Simulation summary

orthorhombic IrSi [Pnma], missing Ir atom (VIr)
functional: r2SCAN
remark: this method missed its lab check on diffusion in compounds; the perfect crystal would probably distort at 0 K; a lower path may exist; the crystal distorts easily, so it may depend on the cell; may not be converged with the cell's size
activation energy of diffusion, formation plus migration (along a, stoichiometric crystal at 300 °C): 4.81 eV
activation energy of diffusion, formation plus migration (along b, stoichiometric crystal at 300 °C): 4.72 eV
activation energy of diffusion, formation plus migration (along c, stoichiometric crystal at 300 °C): 4.89 eV

monoclinic AuAl [P2_1/m], Au self-interstitial (Au_i), unit cell angle β = 92°
functional: PBEsol
remark: the same calculation in r2SCAN missed its lab check on diffusion in compounds
activation energy of diffusion, formation plus migration (across (001), stoichiometric crystal at 300 °C): 2.68 eV

orthorhombic Rh2Si [Pnma], Si self-interstitial (Si_i)
functional: r2SCAN
remark: this method missed its lab check on diffusion in compounds
activation energy of diffusion, formation plus migration (along c, stoichiometric crystal at 300 °C): 5.04 eV

HfSi2 [Cmcm], Hf on Si's site paired with one Si vacancy
functional: RPBE
remark: the same calculation in r2SCAN missed its lab check on diffusion in compounds
activation energy of diffusion, formation plus migration (along c, stoichiometric crystal at 300 °C): 4.75 eV
migration barrier counted from the lowest metastable state on its path (along c): 0.98 eV

Ca surface vacancy on CrB-structured CaSi(001) with mixed Ca–Si termination, unreconstructed
functional: PBEsol
remark: the same calculation in r2SCAN missed its lab check on pure metals' adatoms; its lowest form is Si vacancy plus Si on Ca's site; may not be converged with the cell's size; this ideal face wouldn't be stable in equilibrium
activation energy of diffusion, formation plus migration (along [100], stoichiometric crystal at 300 °C): 2.54 eV

orthorhombic Ru2Si [Pnma], Si self-interstitial (Si_i)
functional: r2SCAN
remark: this method missed its lab check on diffusion in compounds; a lower path may exist
activation energy of diffusion, formation plus migration (along c, stoichiometric crystal at 300 °C): 3.90 eV